{"compound": "gas-phase ion-pair formation e⁻ + BCl2(NEt2) → BCl2⁻ + NEt2⁺ (rearranged) + e⁻", "method": "r2SCAN-D4//ωB97X-D3(BJ)", "remark": "not checked against measurements", "thermochemical threshold at 0 K [eV]": 9.11}
{"compound": "dissociative electron ionisation of an isolated IrHF3 molecule giving neutral IrF3, H⁺ and 2 outgoing electrons", "method": "PBE0-D3(BJ)//ωB97X-D3(BJ)", "remark": "not checked against measurements", "thermochemical threshold at 0 K [eV]": 16.08}
{"compound": "the gas-phase dissociative electron attachment e⁻ + H2CS → HCS + H⁻", "method": "PBE0-D3(BJ)//ωB97X-D3(BJ)", "remark": "not checked against measurements", "thermochemical threshold at 0 K [eV]": 3.21}
{"compound": "electron-induced dipolar dissociation of gaseous IrOF into F⁻ and IrO⁺", "method": "B2GP-PLYP-D3(BJ)//ωB97X-D3(BJ)", "remark": "not checked against measurements", "thermochemical threshold at 0 K [eV]": 11.46}
{"compound": "gas-phase dissociative electron attachment e⁻ + Te(OMe)2 → Te(OMe) + OCH3⁻", "method": "CCSD(T)//ωB97X-D3(BJ)", "remark": "not checked against measurements", "thermochemical threshold at 0 K [eV]": 0.91}
{"compound": "the gas-phase ion-pair formation e⁻ + SiCpCl → SiCl⁺ + Cp⁻ + e⁻", "method": "B2GP-PLYP-D3(BJ)//ωB97X-D3(BJ)", "remark": "not checked against measurements", "thermochemical threshold at 0 K [eV]": 8.66}
{"compound": "gas-phase dissociative electron attachment e⁻ + SiMe2(SiMe3) → SiMe2 + SiMe3⁻", "method": "r2SCAN-D4//ωB97X-D3(BJ)", "remark": "not checked against measurements", "thermochemical threshold at 0 K [eV]": 1.83}
{"compound": "gas-phase DI channel e⁻ + Si(SiH3)F3 → 2e⁻ + Si(SiH3)F2⁺ + F", "method": "ωB97M-V//ωB97X-D3(BJ)", "remark": "not checked against measurements", "thermochemical threshold at 0 K [eV]": 14.16}
{"compound": "dissociative electron ionisation of an isolated SbI3 molecule giving neutral SbI2, I⁺ and 2 outgoing electrons", "method": "B2GP-PLYP-D3(BJ)//ωB97X-D3(BJ)", "remark": "not checked against measurements", "thermochemical threshold at 0 K [eV]": 12.35}
{"compound": "the gas-phase ion-pair formation e⁻ + RuO2(OH) → RuO2⁺ + OH⁻ + e⁻", "method": "CCSD(T)//ωB97X-D3(BJ)", "remark": "not checked against measurements; some of this molecule's thresholds have a large triples correction", "thermochemical threshold at 0 K [eV]": 11.35}
{"compound": "gas-phase DI channel e⁻ + GaF3(CO) → 2e⁻ + GaF2(CO)⁺ + F", "method": "CCSD(T)//ωB97X-D3(BJ)", "remark": "not checked against measurements", "thermochemical threshold at 0 K [eV]": 13.62}
{"compound": "gas-phase dissociative electron attachment e⁻ + GeMe3(OCH2CF3) → GeMe2(OCH2CF3) + CH3⁻", "method": "PBE0-D3(BJ)//ωB97X-D3(BJ)", "remark": "not checked against measurements", "thermochemical threshold at 0 K [eV]": 3.41}
{"compound": "dissociative electron ionisation of an isolated CrS2 molecule giving neutral CrS, S⁺ and 2 outgoing electrons", "method": "PBE0-D3(BJ)//ωB97X-D3(BJ)", "remark": "not checked against measurements", "thermochemical threshold at 0 K [eV]": 13.61}
{"compound": "gas-phase dissociative electron attachment e⁻ + Co(CO)2(NO)(NCMe) → Co(CO)2(NCMe)⁻ + NO", "system": "NCMe: acetonitrile", "method": "PBE0-D3(BJ)//ωB97X-D3(BJ)", "remark": "not checked against measurements; the double hybrid and the other functionals disagree", "thermochemical threshold at 0 K [eV]": 1.31}
{"compound": "gas-phase DI channel e⁻ + SnS2 → 2e⁻ + SnS⁺ + S", "method": "CCSD(T)//ωB97X-D3(BJ)", "remark": "not checked against measurements", "thermochemical threshold at 0 K [eV]": 11.53}
{"compound": "gas-phase dissociative ionization e⁻ + TiF4(OMe2) → TiF4 + Me2O⁺ + 2 e⁻", "method": "PBE0-D3(BJ)//ωB97X-D3(BJ)", "remark": "not checked against measurements", "thermochemical threshold at 0 K [eV]": 10.15}
{"compound": "dissociative electron capture by gaseous SiH3(NH2) to form the SiH3⁻ anion and neutral NH2", "method": "PBE0-D3(BJ)//ωB97X-D3(BJ)", "remark": "not checked against measurements", "thermochemical threshold at 0 K [eV]": 2.86}
{"compound": "the gas-phase dissociative electron attachment e⁻ + MoMe3 → MoMe2 + CH3⁻", "method": "r2SCAN-D4//ωB97X-D3(BJ)", "remark": "not checked against measurements", "thermochemical threshold at 0 K [eV]": 2.51}
{"compound": "dissociative electron ionisation of an isolated WF3(OH) molecule giving neutral WF2(OH), F⁺ and 2 outgoing electrons", "method": "ωB97M-V//ωB97X-D3(BJ)", "remark": "not checked against measurements; a ground state's spin is unsure", "thermochemical threshold at 0 K [eV]": 23.00}
{"compound": "Cl-loss channel forming SiFClBr⁻ in DEA to gaseous SiFCl2Br", "method": "B2GP-PLYP-D3(BJ)//ωB97X-D3(BJ)", "remark": "not checked against measurements", "thermochemical threshold at 0 K [eV]": 1.85}
{"compound": "electron-attachment-induced dissociation of gaseous WO into W⁻ and a neutral oxygen atom", "method": "PBE0-D3(BJ)//ωB97X-D3(BJ)", "remark": "not checked against measurements; includes a large, rough spin-orbit shift; a ground state's spin is unsure", "thermochemical threshold at 0 K [eV]": 6.05}
{"compound": "dissociative electron ionisation of isolated BH2(NH3) (products: BH2, NH3⁺, 2 e⁻)", "method": "PBE0-D3(BJ)//ωB97X-D3(BJ)", "remark": "not checked against measurements", "thermochemical threshold at 0 K [eV]": 11.46}
{"compound": "gas-phase dissociative ionization e⁻ + EtCpH → C7H9 (SMILES C[CH]C1=CC=CC1) + H⁺ + 2 e⁻", "system": "parent molecule: 1-ethylcyclopentadiene", "method": "ωB97M-V//ωB97X-D3(BJ)", "thermochemical threshold at 0 K [eV]": 16.79}
{"compound": "gas-phase dissociative ionization e⁻ + In(allyl)3 → In(allyl)2⁺ + allyl + 2 e⁻", "method": "PBE0-D3(BJ)//ωB97X-D3(BJ)", "remark": "not checked against measurements", "thermochemical threshold at 0 K [eV]": 7.76}